{"compound": "amorphous Ga-Zn oxide (Ga:Zn = 5:1)", "system": "Ga atom (neighbours O at 1.88, 1.90 and 1.90 Å; nearest metal Ga at 2.83 Å; 1.98 Å from the defect) with the most spin in its sphere at an O vacancy (charge +1; the missing O was bonded to 3 Ga; nearest metals Ga at 2.0 Å, Ga at 2.4 Å, Ga at 2.5 Å, Ga at 3.1 Å and Zn at 3.5 Å)", "method": "LAK on r2SCAN geometries", "remark": "not checked against measurements; a learned potential made the glass; the isotropic part lacks core polarization; this form is never the stable one in HSE06", "⁶⁹Ga isotropic hyperfine coupling constant [MHz]": 4013, "⁶⁹Ga principal hyperfine coupling (smallest in magnitude) [MHz]": 3927, "principal ⁶⁹Ga HFCC (middle in magnitude) [MHz]": 3930, "principal ⁶⁹Ga HFCC (largest in magnitude) [MHz]": 4181}
{"compound": "amorphous InGaZnO4 of low density (5.24 g/cm³)", "system": "Ga atom (neighbours O at 1.79, 1.82 and 1.82 Å; nearest metal Ga at 3.27 Å; 1.83 Å from the defect) at an O vacancy (charge +1; the missing O was bonded to 2 Ga and 1 Zn; nearest metals Ga at 1.7 Å, Ga at 1.8 Å, Zn at 3.3 Å, Ga at 3.9 Å and In at 3.9 Å)", "method": "r2SCAN", "remark": "not checked against measurements; a learned potential made the glass; this method's Ga and In couplings were 30 to 70% too small in two measured radicals; the isotropic part lacks core polarization; this form is never the stable one in HSE06", "⁶⁹Ga isotropic hyperfine coupling constant [MHz]": 314, "⁶⁹Ga principal hyperfine coupling (smallest in magnitude) [MHz]": 287, "principal ⁶⁹Ga HFCC (middle in magnitude) [MHz]": 288, "principal ⁶⁹Ga HFCC (largest in magnitude) [MHz]": 367}
{"compound": "amorphous-phase Ga₂O₃", "system": "Ga atom (neighbours O at 1.84, 1.90 and 1.94 Å; H at 1.69 Å; nearest metal Ga at 2.82 Å; 1.66 Å from the defect) at an O vacancy holding one H (charge 0; as H on metal; the missing O was bonded to 3 Ga; nearest metals Ga at 1.7 Å, Ga at 2.0 Å, Ga at 2.2 Å, Ga at 3.0 Å and Ga at 3.4 Å)", "method": "r2SCAN", "remark": "not checked against measurements; a learned potential made the glass; this method's Ga and In couplings were 30 to 70% too small in two measured radicals; the isotropic part lacks core polarization; this form is never the stable one in HSE06", "⁶⁹Ga isotropic hyperfine coupling constant [MHz]": 840, "⁶⁹Ga principal hyperfine coupling (smallest in magnitude) [MHz]": 797, "principal ⁶⁹Ga HFCC (middle in magnitude) [MHz]": 809, "principal ⁶⁹Ga HFCC (largest in magnitude) [MHz]": 913}